DFT results

- BaCuO4 (barium copper oxide) (P-1, #2): DD-r²SCANH theoretical energy gap 2.56 eV
- Y6WO12 (yttrium tungsten oxide) (R-3, #148): HSE06 theoretical energy gap 4.56 eV